PBEsol+D3 gives Ba₅Pb₃O₈ (I4mm, #107) (remark: doubtful: it includes the strain energy of another functional's geometry) a formation energy of -2.2 eV/atom.
DFT-r2SCAN predicts that HfZr₂Ti₄N₇ (R3m, #160) has a formation energy of -1.9 eV/atom.
r²SCAN+D3(BJ)-ATM gives HfSnPtSe₆ (Cm, #8) a formation energy of -0.8 eV/atom.
DFT-HSE06 predicts that Zr₅IrGa₂ (I4/mmm, #139) (remark: doubtful: it includes the strain energy of another functional's geometry) has a formation energy of -0.5 eV/atom.
MACE-MPA-0 (machine-learned potential) predicts that Ru4CoAu4 (I4/mmm) has a formation energy of 0.3 eV/atom.
SG4 predicts that HfNb₂Se₆ (C2/m, #12) (remark: doubtful: it includes the strain energy of another functional's geometry) has a formation energy of -1.0 eV/atom.
MACE-MPA-0 (machine-learned potential) predicts that Ta₂AlO₆ (P4₂/mnm, #136) has a formation energy of -3.0 eV/atom.
PET-OMAD-S (machine-learned potential) predicts that Pd₂Au₅Hg₂ (C2/m, #12) has a formation energy of -0.1 eV/atom.
DFT (LDA) gives Sc₆P₂As₃Sb (C2/m, #12) (remark: doubtful: it includes the strain energy of another functional's geometry) a formation energy of -1.4 eV/atom.
DFT (LDA) gives a two-dimensional crystal of ScIn₂Se₄ (R3̄m, #166) (1 ML) (remark: doubtful: it includes the strain energy of another functional's geometry) a formation energy of -0.8 eV/atom.
DFT-PBEsol gives CaVCrB6 (Imm2) a formation energy of -0.5 eV/atom.
DFT-HSE06 gives CsRbMn₂Br₆ (P6̄m2, #187) (remark: not the ground state) a formation energy of -1.6 eV/atom.
DFT-PBEsol predicts that IrB (Pnma, #62) has a formation energy of -0.2 eV/atom.
PET-OMat-S (machine-learned potential) gives PbCdSn₂Se₄ (Pmmm, #47) a formation energy of -0.5 eV/atom.
DFT (LDA) predicts that Cu₃In₂GaSe₆ (C2, #5) (remark: doubtful: it includes the strain energy of another functional's geometry) has a formation energy of -0.4 eV/atom.
DFT-r2SCAN predicts that Ba2YNbO6 (Fm-3m) has a formation energy of -3.5 eV/atom.
DFT-r2SCAN gives AgInS2 (Pmn21) a formation energy of -0.5 eV/atom.
DFT-r2SCAN predicts that ScHf2Zr3N6 (C2/m) has a formation energy of -2.0 eV/atom.
DFT-HSE06 predicts that V₃Mo₂Rh (P4/mmm, #123) (remark: doubtful: it includes the strain energy of another functional's geometry) has a formation energy of -0.3 eV/atom.
r²SCAN+D3(BJ) predicts that Ca3VN3 (Cmcm) has a formation energy of -1.3 eV/atom.
DFT-PBEsol gives Ba₄Ga₆Al₈SiGe (I4̄2m, #121) a formation energy of -0.4 eV/atom.
DFT-HSE06 gives Mg2Cd4S4TeSe (Cm) a formation energy of -0.9 eV/atom.
DFT-r2SCAN predicts that Co₄Se₇S (R3, #146) has a formation energy of -0.3 eV/atom.
r²SCAN+rVV10 gives Hf₂Zr₂Ni₃As₈ (P4̄m2, #115) a formation energy of -0.8 eV/atom.
DFT-PBEsol predicts that Cr₂In₄SeS₇ (Cm, #8) has a formation energy of -0.6 eV/atom.
PET-OMat-S (machine-learned potential) predicts that Cd₂ZnHg₃S₅Te (P1, #1) has a formation energy of -0.4 eV/atom.
DFT-PBEsol predicts that Cd8SeTe7 (Pmm2) has a formation energy of -0.4 eV/atom.
MACE-MPA-0 (machine-learned potential) gives In₂Hf₂O₇ (C2/m, #12) a formation energy of -2.7 eV/atom.
DFT-HSE06 gives ScURe₄ (P6₃mc, #186) (remark: doubtful: it includes the strain energy of another functional's geometry) a formation energy of -0.2 eV/atom.
MACE-MPA-0 (machine-learned potential) gives Eu₂IrPt₃ (R3̄m, #166) a formation energy of -0.8 eV/atom.
DFT-PBEsol predicts that IrSnTe₄ (C2/m, #12) has a formation energy of -0.2 eV/atom.
SCAN predicts that MgCd₃Ge₂ (Pn3̄m, #224) (remark: doubtful: it includes the strain energy of another functional's geometry) has a formation energy of 0.0 eV/atom.